Simulation summary

| Formula | Symmetry | Case | Functional | Remark | Result |
|---|---|---|---|---|---|
| VSi2 | P6222 | free-standing 0.82 nm diameter [0001] nanowire, 27 atoms per repeat, as V9Si18 | r²SCAN | not checked against measurements; magnetic here, unlike the bulk, perhaps spuriously | energy per atom relative to the bulk crystal at 0 K 0.844 eV per atom; excess energy normalized by the nominal surface area at 0 K 2.23 J m-2 |
| RhAl | Pm-3m | free-standing 0.43 nm thick (111) film, 5 atomic layers, both faces Al-terminated | PBEsol on rescaled r2SCAN geometries | not checked against measurements | energy per atom relative to the bulk crystal at 0 K (excess atoms referenced to Al metal) 0.686 eV per atom; E_excess/A_nominal at 0 K (surplus atoms vs. metallic Al) 1.79 J m-2 |
| Ir | Fm-3m | free-standing 3.95 nm thick (110) film, 29 atomic layers | RPBE on rescaled r2SCAN geometries | not checked against measurements | energy per atom relative to the bulk crystal at 0 K 0.121 eV per atom; excess energy normalized by the nominal surface area at 0 K 2.62 J m-2 |
| ZrN | Fm-3m, #225 | free-standing 2.29 nm thick (100) film, number of atomic layers N = 10 | PBEsol on rescaled r2SCAN geometries | not checked against measurements | energy per atom relative to the bulk crystal at 0 K 0.103 eV per atom; excess energy normalized by the nominal surface area at 0 K 1.59 J m-2 |
| Pd2Al3 | P-3m1, #164 | free-standing 3 nm thick (10-10) film, 25 atomic planes, top and bottom surfaces terminated by aluminum | PBEsol on rescaled r2SCAN geometries | not checked against measurements | energy per atom relative to the bulk crystal at 0 K (excess atoms referenced to Al metal) 0.098 eV per atom; E_excess/A_nominal at 0 K (surplus atoms vs. metallic Al) 1.49 J m-2 |
| Mo3Si | Pm-3n, #223 | free-standing 0.78 nm diameter [100] nanowire, Mo12Si4 per period, 16 atoms in total | RPBE on rescaled r2SCAN geometries | not checked against measurements | energy per atom relative to the bulk crystal at 0 K 1.297 eV per atom; excess energy normalized by the nominal surface area at 0 K 2.73 J m-2 |
| ScAl | Pm-3m | free-standing 0.77 nm diameter [111] nanowire, 14 atoms per repeat, as Al7Sc7 | PBEsol on rescaled r2SCAN geometries | not checked against measurements; partly reconstructed from the ideal cut | energy per atom relative to the bulk crystal at 0 K 0.989 eV per atom; excess energy normalized by the nominal surface area at 0 K 1.60 J m-2 |
| HfN | Fm-3m, #225 | free-standing 0.9 nm thick (100) film, number of atomic layers N = 4 | RPBE on rescaled r2SCAN geometries | not checked against measurements | energy per atom relative to the bulk crystal at 0 K 0.218 eV per atom; excess energy normalized by the nominal surface area at 0 K 1.35 J m-2 |
| Pd2Si | P-62m, #189 | free-standing 0.87 nm diameter [2-1-10] nanowire, Pd18Si9 per period, 27 atoms in total | RPBE on rescaled r2SCAN geometries | not checked against measurements; partly reconstructed from the ideal cut | energy per atom relative to the bulk crystal at 0 K 0.539 eV per atom; excess energy normalized by the nominal surface area at 0 K 1.29 J m-2 |
| Al2Sc | Fd-3m, #227 | free-standing 2.84 nm thick (111) film, 25-atomic-layer slab, Al-terminated on both sides, unrelaxed spacing of 1.64 Å to the subsurface Sc layer | RPBE on rescaled r2SCAN geometries | not checked against measurements | energy per atom relative to the bulk crystal at 0 K (excess atoms referenced to Al metal) 0.067 eV per atom; E_excess/A_nominal at 0 K (surplus atoms vs. metallic Al) 0.83 J m-2 |
| TaAs | I41md, #109 | free-standing 1.86 nm diameter [100] nanowire, Ta27As27 per period, 54 atoms in total | PBEsol on rescaled r2SCAN geometries | not checked against measurements; partly reconstructed from the ideal cut | energy per atom relative to the bulk crystal at 0 K 0.563 eV per atom; excess energy normalized by the nominal surface area at 0 K 2.45 J m-2 |
| AuAl2 | Fm-3m, #225 | free-standing 1.17 nm diameter [100] nanowire, Al24Au12 per period, 36 atoms in total | RPBE on rescaled r2SCAN geometries | not checked against measurements; partly reconstructed from the ideal cut | energy per atom relative to the bulk crystal at 0 K 0.441 eV per atom; excess energy normalized by the nominal surface area at 0 K 1.11 J m-2 |
| Nb3Al | Pm-3n, #223 | free-standing 0.64 nm thick (110) film, 7-atomic-layer slab, Nb-terminated on both sides, unrelaxed spacing of 0.92 Å to the subsurface Al layer | RPBE on rescaled r2SCAN geometries | not checked against measurements | energy per atom relative to the bulk crystal at 0 K (excess atoms referenced to Al metal) 0.613 eV per atom; E_excess/A_nominal at 0 K (surplus atoms vs. metallic Al) 1.77 J m-2 |
| Cu3Al | Pmmn | free-standing 0.98 nm diameter [001] nanowire, with the a axis shorter than b, 28 atoms per repeat, as Al7Cu21 | r²SCAN | not checked against measurements | energy per atom relative to the bulk crystal at 0 K 0.574 eV per atom; excess energy normalized by the nominal surface area at 0 K 1.87 J m-2 |
| Cu2Al3 | P-3m1 | free-standing 0.43 nm diameter [0001] nanowire, 5 atoms per repeat, as Al3Cu2 | PBEsol on rescaled r2SCAN geometries | not checked against measurements | energy per atom relative to the bulk crystal at 0 K 1.321 eV per atom; excess energy normalized by the nominal surface area at 0 K 1.57 J m-2 |
| Al3Ir | P63/mmc, #194 | free-standing 0.56 nm diameter [10-10] nanowire, Al9Ir3 per period, 12 atoms in total | PBEsol on rescaled r2SCAN geometries | not checked against measurements; partly reconstructed from the ideal cut | energy per atom relative to the bulk crystal at 0 K 1.262 eV per atom; excess energy normalized by the nominal surface area at 0 K 1.86 J m-2 |
| WSi2 | I4/mmm, #139 | free-standing 2 nm diameter [110] nanowire, W36Si70 per period, 106 atoms in total | PBEsol on rescaled r2SCAN geometries | not checked against measurements | energy per atom relative to the bulk crystal at 0 K (excess atoms referenced to W metal) 0.469 eV per atom; E_excess/A_nominal at 0 K (surplus atoms vs. metallic W) 2.80 J m-2 |
| Ta2Si | I4/mcm, #140 | free-standing 0.73 nm thick (110) film, 7-atomic-layer slab, Ta-terminated on both sides, unrelaxed spacing of 0.75 Å to the subsurface Si layer | RPBE on rescaled r2SCAN geometries | not checked against measurements | per-atom excess energy E_exc vs. bulk (0 K, extra atoms vs. diamond Si) 0.521 eV per atom; surface energy per nominal area at 0 K (excess atoms referenced to diamond-cubic Si) 1.86 J m-2 |
| Al3Zr | I4/mmm | free-standing 1.08 nm thick (001) film, D023 structure, 7 atomic layers, both faces Al-terminated and cut 2.14 Å above the next Al/Zr layer | r²SCAN | not checked against measurements | energy per atom relative to the bulk crystal at 0 K (excess atoms referenced to Al metal) 0.280 eV per atom; E_excess/A_nominal at 0 K (surplus atoms vs. metallic Al) 1.40 J m-2 |
| TaC | Fm-3m, #225 | free-standing 0.44 nm diameter [100] nanowire, Ta3C3 per period, 6 atoms in total | RPBE on rescaled r2SCAN geometries | not checked against measurements | energy per atom relative to the bulk crystal at 0 K 1.798 eV per atom; excess energy normalized by the nominal surface area at 0 K 2.78 J m-2 |
| PtAl | P213, #198 | free-standing 3.9 nm thick (100) film, thickness 32 atomic layers, two mixed Al/Pt surfaces, each cut 0.92 Å above the underlying Al/Pt layer | r²SCAN | not checked against measurements | energy per atom relative to the bulk crystal at 0 K 0.071 eV per atom; excess energy normalized by the nominal surface area at 0 K 1.53 J m-2 |
| Ta2N | P-3m1, #164 | free-standing 1.24 nm thick (10-10) film, 14-atomic-layer slab with two Ta-terminated surfaces, each cleaved 0.89 Å above the underlying Ta layer | PBEsol on rescaled r2SCAN geometries | not checked against measurements | energy per atom relative to the bulk crystal at 0 K (excess atoms referenced to Ta metal) 0.387 eV per atom; E_excess/A_nominal at 0 K (surplus atoms vs. metallic Ta) 2.91 J m-2 |
| Ru2Al3 | I4/mmm, #139 | free-standing 0.44 nm thick (110) film, number of atomic layers N = 2 | PBEsol on rescaled r2SCAN geometries | not checked against measurements | energy per atom relative to the bulk crystal at 0 K 0.913 eV per atom; excess energy normalized by the nominal surface area at 0 K 2.36 J m-2 |
| Pt2Si | I4/mmm, #139 | free-standing 0.81 nm thick (112) film, number of atomic layers N = 4 | r²SCAN | not checked against measurements | energy per atom relative to the bulk crystal at 0 K 0.367 eV per atom; excess energy normalized by the nominal surface area at 0 K 1.55 J m-2 |